{"formula": "KNa2As", "sg": "Fm-3m", "case": "carriers: holes, per-atom: 0.05", "xc": "DFT (r2SCAN)", "SC transition temperature (r2SCAN, hole-doped, 0.05 h⁺/atom) [K]": 0.0, "anisotropic T_c at a doping of 0.05 holes per atom (r2SCAN) [K]": 0.0, "λ (r2SCAN, 0.05 holes/atom)": 0.10, "r2SCAN logarithmically averaged phonon energy ħω_log at a doping of 0.05 holes per atom [meV]": 13.6}
{"formula": "hexagonal Sm₃AgSiSe₃S₄", "sg": "No. 173", "xc": "DFT (r2SCAN)", "V/N [Å^3/atom]": 22.8}
{"formula": "tetragonal HfSn₂O₄", "sg": "No. 135", "case": "temperature: 900, bands: hse06, carriers: holes, doping: 19", "xc": "AMSET without the carriers' screening of phonons (r²SCAN's bands fitted to HSE06's, with spin-orbit coupling)", "hole mobility at 900 K (AMSET) [cm2/V·s]": 1, "AMSET-calculated p-type mobility at 900 K along the axis with the second-highest mobility [cm2/V·s]": 1, "Fröhlich scattering fraction for holes in the impurity-free crystal at 900 K [%]": 93, "polar optical phonon scattering rate of holes in the pure crystal at 900 K [per ps]": 686.0, "AMSET-calculated mobility at 900 K for a hole concentration of 10¹⁹ cm⁻³ [cm2/V·s]": 1, "hole conductivity σ_p from AMSET (10¹⁹ holes/cm³, 900 K) [S/cm]": 2}
{"formula": "orthorhombic SiOS", "sg": "No. 19", "xc": "hybrid DFT (HSE06)", "dS/dΩ of the strongest Raman line with ω > 50 cm⁻¹ (HSE06) [10⁻⁹ per cm and steradian]": 101.3, "total Raman dS/dΩ (HSE06, non-LO modes with ω > 50 cm⁻¹) [10⁻⁹ per cm and steradian]": 403.7, "HSE06 area fraction of the strongest peak in the Raman spectrum [%]": 25, "frequency of the highest optical mode at Γ calculated with the HSE06 hybrid functional, neglecting LO–TO splitting [cm^-1]": 1107}
{"formula": "orthorhombic ZnAl₂TiN₄", "sg": "No. 31", "xc": "DFT (r2SCAN)", "static relative permittivity": 10.9}
{"formula": "tetragonal CaZn₉Si₂", "sg": "No. 141", "case": "(112) surface plane", "xc": "DFT (r2SCAN)", "work function [eV]": 4.32}
{"formula": "trigonal Sr₂TiTa₂MoO₁₂", "sg": "No. 143", "xc": "hybrid DFT (HSE06)", "total magnetic moment per atom [μB/atom]": 0.00}
{"formula": "triclinic InPSe₂S₂", "sg": "No. 1", "case": "wavelength: 2090", "xc": "crystal optics for second-harmonic generation (r²SCAN+rVV10's bands, shifted to HSE06's gap)", "walk-off angle along the optimal phase-matching direction at 2090 nm [deg]": 2.2, "Δn at 2090 nm": 0.131, "minimum phase-matchable second-harmonic wavelength λ_SH [nm]": 538}
{"formula": "trigonal ordered Zr₀.₂₅Ti₀.₇₅Ta₄N₆", "sg": "No. 149", "xc": "DFT (r2SCAN)", "G-modulus [GPa]": 202, "tensile modulus [GPa]": 493}
{"formula": "rhombohedral ScIn(BO₃)₂", "sg": "No. 148", "xc": "DD-r²SCANH with spin-orbit coupling", "E_g^dir − E_g (DD-r2SCANH) [eV]": 0.31}
{"formula": "rhombohedral HgTiO₃", "sg": "No. 161", "xc": "hybrid DFT (HSE06)", "computed minimum direct band gap [eV]": 2.79}
{"formula": "orthorhombic SrV₃O₉", "sg": "No. 20", "xc": "DFT (r2SCAN)", "remark": "the magnetic order is undecided", "maximum local magnetic moment [Bohr magnetons]": 0.37, "saturation magnetization [T]": 0.05, "energetic preference for ferromagnetism over the lowest-lying alternative ordering [meV per magnetic atom]": 0.0}